Simulation summary

When the reaction MoOCl4 → MoOCl3* + Cl* on clean ruthenium (10-10) surface (0.92 nm² cell) is calculated with rev-vdW-DF2//r2SCAN+rVV10 (remark: r2SCAN+rVV10 missed its lab check on barriers; a bond of the adsorbed molecule is much longer than in the gas; its electronic state is in doubt; other bonds change too; r2SCAN+rVV10's magnetism here may be an artefact), the activation barrier relative to the adsorbed state is 0.17 eV.
When the reaction RuCp2 → C10H9Ru* + H* (by C-H scission, on the surface's metal atoms; RuCp2 = bis(cyclopentadienyl)ruthenium) on Mo(110) with a (2×1) array of threefold-coordinated O adatoms at a coverage of 0.5 ML (1.12 nm² cell) is calculated with r2SCAN+rVV10 (remark: this method missed its lab check on barriers), the activation barrier relative to the adsorbed state is 0.78 eV and the transition-state level, with the zero of energy at the separated reactants is -0.06 eV.
We ran rev-vdW-DF2//r2SCAN+rVV10 on the reaction [C6H6N]* + Ru(EtCp)(NC4H4) → EtCp* + [C6H6N]Ru(NC4H4) (Ru(EtCp)(NC4H4) = (ethylcyclopentadienyl)(pyrrolyl)ruthenium) at a full inhibitor layer of aniline (bound by aniline → C6H6N* + ½ H2; 4.5 per nm²) on clean (100)-oriented TiN surface (1.78 nm² cell) (remark: not checked against measurements; from a constrained structure, not a true saddle; its electronic state is in doubt) and found that its activation barrier relative to the adsorbed state is 6.81 eV.
We ran r2SCAN+rVV10 on the reaction Hf(MeCp)2Me2 → C14H19Hf* + H* (by C-H scission; Hf(MeCp)2Me2 = dimethylbis(methylcyclopentadienyl)hafnium) at a full inhibitor layer of acetic acid (bound by AcOH → C2H3O2* + ½ H2; 7.4 per nm²), less one molecule per cell, on clean tungsten (110) surface (1.48 nm² cell) (remark: not checked against measurements; its electronic state is in doubt) and found that its activation barrier relative to the adsorbed state is 2.67 eV.
When the reaction N-H* + Cu(hfac)2 → N-Cu(hfac)* + Hhfac (Cu(hfac)2 = bis(hexafluoroacetylacetonato)copper) on amorphous Si3N4, surface groups: 4.3 NH2/nm² + 4.3 NH/nm² (2.33 nm² cell) is calculated with HSE06-D3(BJ)//r2SCAN+rVV10 (remark: r2SCAN+rVV10 missed its lab check on barriers; a lower, reacted state exists; an unconfirmed saddle; its edge-sharing tetrahedra may be unusually reactive; one patch of a glass that a learned potential made; the saddle may be that of another motion; the slab has a lower form), the activation barrier relative to the adsorbed state is 1.46 eV.
When the reaction Ru(EtCp)* + H2 → RuH* + EtCpH on a-Al2O3 (7.2 OH/nm²) bearing O-Ru(EtCp)* formed by O-H* + Ru(EtCp)(NC4H4) → O-Ru(EtCp)* + C4H4NH (1.11 nm² cell) is calculated with HSE06-D3(BJ)//r2SCAN+rVV10 (remark: not checked against measurements; from a constrained structure, not a true saddle; one patch of a glass that a learned potential made; the precursor's own reaction is doubtful; the reference surface relaxed to a lower form; the slab has a lower form), the activation barrier relative to the adsorbed state is 0.90 eV and the transition-state level, with the zero of energy at the separated reactants is 0.62 eV.
When the reaction O-H* + MoCp2H2 → O-MoH2(C5H5)* + CpH (MoCp2H2 = bis(cyclopentadienyl)dihydridomolybdenum) on amorphous HfO2 film surface with an areal OH density of 6.7/nm² (1.19 nm² cell) is calculated with HSE06-D3(BJ)//r2SCAN+rVV10 (remark: r2SCAN+rVV10 missed its lab check on barriers; one patch of a glass that a learned potential made), the activation barrier relative to the adsorbed state is 2.30 eV and the transition-state level, with the zero of energy at the separated reactants is 0.69 eV.
When the reaction O-H* + HfCp(OMe)3 → O-Hf(OMe)3* + CpH (HfCp(OMe)3 = (cyclopentadienyl)trimethoxohafnium) on model ruthenium native oxide, disordered RuO2 on Ru(0001), OH density 3.8 per nm² (1.57 nm² cell) is calculated with r2SCAN+rVV10 (remark: this method missed its lab check on barriers; includes a change of the surface's moments; includes a rearrangement of the surface; one patch of a glass that a learned potential made), the activation barrier relative to the adsorbed state is 1.55 eV.
When the reaction Ir(MeCp)(chd) → Ir(MeCp)* + chd* (Ir(MeCp)(chd) = (1,3-cyclohexadiene)(methylcyclopentadienyl)iridium) on clean copper (111) surface (0.88 nm² cell) is calculated with rev-vdW-DF2//r2SCAN+rVV10 (remark: r2SCAN+rVV10 missed its lab check on barriers), the activation barrier relative to the adsorbed state is 0.96 eV and the transition-state level, with the zero of energy at the separated reactants is 0.29 eV.
We ran RPBE//r2SCAN+rVV10 on the reaction C4H7O* → C4H6O + H* at a full inhibitor layer of butanal (bound by butanal → C4H7O* + ½ H2; 5.4 per nm²) on clean platinum (111) surface (1.67 nm² cell) (remark: r2SCAN+rVV10 missed its lab check on layers' densities and losses; the reference surface relaxed to a lower form) and found that its ΔE‡ is 1.49 eV and its energy change of reaction, with the products still adsorbed is 0.89 eV.
We ran HSE06-D3(BJ)//r2SCAN+rVV10 on the reaction Co(C5H5)* + H2 → CoH(C5H5)* + H* (with that H on an atom that held the fragment) on amorphous SiO2 (4.1 OH per nm²) after chemisorption of CoCp2 as O-Co(C5H5)* at O-H* sites with release of CpH (1.45 nm² cell) (remark: not checked against measurements; a spin crossing wasn't calculated; an unconfirmed saddle; one patch of a glass that a learned potential made; the precursor's own reaction is doubtful; the slab has a lower form) and found that its activation barrier relative to the adsorbed state is 0.95 eV and its transition-state level, with the zero of energy at the separated reactants is 0.95 eV.
When the reaction Ge-H* + Si3H8 → Ge-SiH(SiH3)2* + H2 on dimerized (100) face of Si0.5Ge0.5 (2×1 reconstruction, every dimer atom singly H-terminated) (1.22 nm² cell) is calculated with optB88-vdW//r2SCAN+rVV10 (remark: r2SCAN+rVV10 missed its lab check on barriers; one random arrangement of the alloy), the activation barrier relative to the adsorbed state is 1.70 eV and the transition-state level, with the zero of energy at the separated reactants is 1.10 eV.
When the reaction PH2(tBu) → PH2* + tBu* (PH2(tBu) = (tert-butyl)phosphine) on Ge(100)-2×1:H, with a single H on every dimer atom (1.28 nm² cell) is calculated with rev-vdW-DF2//r2SCAN+rVV10 (remark: r2SCAN+rVV10 missed its lab check on barriers; a higher saddle may lie on the way; a lower path may exist), the activation barrier relative to the adsorbed state is 3.12 eV and the transition-state level, with the zero of energy at the separated reactants is 2.80 eV.
When the reaction MoO2Br* + H2 → MoHO2* + HBr on amorphous WO3 with 4.1 OH/nm² (native-oxide model for W) after O-H* + MoO2Br2 → O-MoO2Br* + HBr (1.46 nm² cell) is calculated with ωB97M-V//r2SCAN+rVV10 (remark: not checked against measurements; one patch of a glass that a learned potential made), the activation barrier relative to the adsorbed state is 1.09 eV, the transition-state level, with the zero of energy at the separated reactants is 0.97 eV, the reaction energy from the separated reactants to the adsorbed products is 0.66 eV, the ΔEr for non-interacting reactants going to non-interacting products is 1.05 eV and the product desorption energy is 0.40 eV.
When the reaction RuCpEt(CO)2 → C9H9O2Ru* + H* (by C-H scission; RuCpEt(CO)2 = dicarbonyl(cyclopentadienyl)(ethyl)ruthenium) on wurtzite CoO(0001) with 5.7 bridging OH per nm² (a model of native cobalt oxide) (1.40 nm² cell) is calculated with optB88-vdW//r2SCAN+rVV10 (remark: r2SCAN+rVV10 missed its lab check on barriers; a lower path may exist; this method nearly closes the oxide's gap), the activation barrier relative to the adsorbed state is 1.24 eV and the transition-state level, with the zero of energy at the separated reactants is 0.44 eV.
When the reaction MoO2(acac)* + H2 → MoHO(OH)(acac)* on amorphous MoO3 with 4.1 OH per nm² (a model of molybdenum's native oxide), carrying the product of O-H* + MoO2(acac)2 → O-MoO2(acac)* + Hacac (1.46 nm² cell) is calculated with optB88-vdW//r2SCAN+rVV10 (remark: not checked against measurements; a structure isn't fully relaxed; one patch of a glass that a learned potential made; the precursor's own reaction is doubtful), the activation barrier relative to the adsorbed state is 1.88 eV.
We ran optB88-vdW//r2SCAN+rVV10 on the reaction C6H6N* + H* → aniline at a full inhibitor layer of aniline (bound by aniline + OH* → C6H6N* + H2O; 3.3 per nm²) on (0001)-oriented hexagonal La2O3 with a hydroxyl-terminated surface carrying 10.0 OH sites per nm² (1.20 nm² cell) (remark: r2SCAN+rVV10 missed its lab check on layers' densities and losses; the slab has a lower form; the surface has many forms, and lower ones may exist) and found that its ΔE‡ is 0.71 eV and its energy change of reaction, with the products still adsorbed is 0.36 eV.
We ran optB88-vdW//r2SCAN+rVV10 on the reaction Mo(CO)6 → Mo(CO)5* + CO* on H-terminated Co(0001) with one H atom in every fcc hollow (0.84 nm² cell) (remark: r2SCAN+rVV10 missed its lab check on barriers) and found that its activation barrier relative to the adsorbed state is 1.23 eV and its transition-state level, with the zero of energy at the separated reactants is 0.71 eV.
When the reaction HfCp(NMe2)3 → C11H22HfN3* + H* (by C-H scission; HfCp(NMe2)3 = (cyclopentadienyl)tris(dimethylamido)hafnium) on clean iridium (111) surface (1.02 nm² cell) is calculated with rev-vdW-DF2//r2SCAN+rVV10 (remark: r2SCAN+rVV10 missed its lab check on barriers; crowded by its periodic images; the adsorbed molecule has a nearly broken bond), the activation barrier relative to the adsorbed state is 1.01 eV.
When the reaction [C6H5N]H* + MoO2Cl2 → [C6H5N]MoO2Cl* + HCl at a full inhibitor layer of aniline (bound by aniline → C6H6N* + ½ H2; 3.9 per nm²) on bare TaN(100) (cubic, distorted) (1.54 nm² cell) is calculated with r2SCAN+rVV10 (remark: not checked against measurements; from a constrained structure, not a true saddle; its electronic state is in doubt; the adsorbed precursor is ionized, so this holds only at about one per cell; the ideal slab's distortion is peculiar to this cell), the activation barrier relative to the adsorbed state is 2.75 eV.
We ran rev-vdW-DF2//r2SCAN+rVV10 on the reaction O-H* + MoCp2H2 → O-MoH(C5H5)2* + H2 (MoCp2H2 = bis(cyclopentadienyl)dihydridomolybdenum) on amorphous Ta2O5 film surface with an areal OH density of 4.7/nm² (1.27 nm² cell) (remark: r2SCAN+rVV10 missed its lab check on barriers; a lower path may exist; a structure isn't fully relaxed; one patch of a glass that a learned potential made; the slab has a lower form) and found that its activation barrier relative to the adsorbed state is 1.30 eV and its transition-state level, with the zero of energy at the separated reactants is 0.18 eV.
When the reaction N-H* + Ru(dmbd)(CO)3 → N-Ru(CO)3(dmbd·H)* (Ru(dmbd)(CO)3 = tricarbonyl(2,3-dimethylbutadiene)ruthenium) on dimerized Si(100)-(2×1) slab bearing one NH2 per dimer along one side of the row and one H per dimer along the other (1.18 nm² cell) is calculated with r2SCAN+rVV10 (remark: this method missed its lab check on barriers; a lower path may exist), the activation barrier relative to the adsorbed state is 1.70 eV and the transition-state level, with the zero of energy at the separated reactants is 1.08 eV.
When the reaction Ru(dmbd)(CO)3 → Ru(dmbd)(CO)2* + CO* (Ru(dmbd)(CO)3 = tricarbonyl(2,3-dimethylbutadiene)ruthenium) on clean (110)-oriented NiAl surface (0.92 nm² cell) is calculated with RPBE//r2SCAN+rVV10 (remark: r2SCAN+rVV10 missed its lab check on barriers; a higher saddle may lie on the way; the adsorbed molecule has a nearly broken bond), the activation barrier relative to the adsorbed state is 0.01 eV.
When the reaction Mo(PhEt)2 → Mo(PhEt)* + PhEt (Mo(PhEt)2 = bis(ethylbenzene)molybdenum) on 4H-SiC(0001), with one H on each top Si atom (0.98 nm² cell) is calculated with r2SCAN+rVV10 (remark: this method missed its lab check on barriers; a lower path may exist; crowded by its periodic images; on the hexagonally stacked one of this polytype's two terraces), the activation barrier relative to the adsorbed state is 2.18 eV.
We ran rev-vdW-DF2//r2SCAN+rVV10 on the reaction MoO2Cl2 → MoO2Cl* + Cl* on bare Pnma-NiSi(010) (b < a, c) (1.13 nm² cell) (remark: r2SCAN+rVV10 missed its lab check on barriers; a higher saddle may lie on the way; a structure isn't fully relaxed; includes a rearrangement of the surface; its electronic state is in doubt; the adsorbed molecule has a nearly broken bond; the path was followed in a higher electronic state; the saddle may be that of another motion; the slab has a lower form) and found that its activation barrier relative to the adsorbed state is 1.34 eV.
We ran rev-vdW-DF2//r2SCAN+rVV10 on the reaction RuCp2 → C10H9Ru* + H* (by C-H scission; RuCp2 = bis(cyclopentadienyl)ruthenium) on clean tungsten-terminated WC(0001) (0.88 nm² cell) (remark: r2SCAN+rVV10 missed its lab check on barriers; a lower, reacted state exists; the adsorbed molecule has a nearly broken bond; the saddle may be that of another motion) and found that its activation barrier relative to the adsorbed state is 0.41 eV.
When the reaction Ru(tmm)(CO)3 → Ru(tmm)(CO)2* + CO* (Ru(tmm)(CO)3 = tricarbonyl(trimethylenemethane)ruthenium) on bare W2N(001) with the tetragonal β-Mo2N structure (1.46 nm² cell) is calculated with rev-vdW-DF2//r2SCAN+rVV10 (remark: r2SCAN+rVV10 missed its lab check on barriers; an unconfirmed saddle; its electronic state is in doubt; the adsorbed molecule has a nearly broken bond; the saddle may be that of another motion; the slab has a lower form), the activation barrier relative to the adsorbed state is 0.72 eV.
We ran r2SCAN+rVV10 on the reaction MoCl5 → MoCl5* (in which the surface's O-H bond parts) on GaN(0001) with a mixed 3:1 OH:H2O termination, one group on every top Ga atom (1.05 nm² cell) (remark: this method missed its lab check on barriers; a lower, reacted state exists; from a constrained structure, not a true saddle; includes a surface proton's move; the polar slab has an unscreened field; the slab has a lower form) and found that its activation barrier relative to the adsorbed state is 1.46 eV.
We ran optB88-vdW//r2SCAN+rVV10 on the reaction Mo(CO)2(NO)* + H2 → MoH(CO)2(NO)* + H* (with that H on an atom that held the fragment) on Cu2O(100) with 5.6 bridging OH per nm² (a model of copper's native oxide), carrying the product of O-H* + Mo(MeCp)(CO)2(NO) → O-Mo(CO)2(NO)* + MeCpH (1.43 nm² cell) (remark: not checked against measurements) and found that its activation barrier relative to the adsorbed state is 1.09 eV, its transition-state level, with the zero of energy at the separated reactants is 1.00 eV and its reaction energy from the separated reactants to the adsorbed products is -0.17 eV.
We ran optB88-vdW//r2SCAN+rVV10 on the reaction Ru(EtCp)2 → C14H17Ru* + H* (by C-H scission; Ru(EtCp)2 = bis(ethylcyclopentadienyl)ruthenium) on clean rhodium (111) surface (0.99 nm² cell) (remark: r2SCAN+rVV10 missed its lab check on barriers; a higher saddle may lie on the way; crowded by its periodic images; its electronic state is in doubt; r2SCAN+rVV10's magnetism here may be an artefact; the adsorbed molecule has a nearly broken bond) and found that its activation barrier relative to the adsorbed state is 0.89 eV.
When the reaction Ru(EtCp)2 → Ru(EtCp)* + EtCp* (Ru(EtCp)2 = bis(ethylcyclopentadienyl)ruthenium) on bare Ta(110) (1.23 nm² cell) is calculated with r2SCAN+rVV10 (remark: this method missed its lab check on barriers; a higher saddle may lie on the way; the adsorbed molecule has a nearly broken bond), the activation barrier relative to the adsorbed state is 0.82 eV.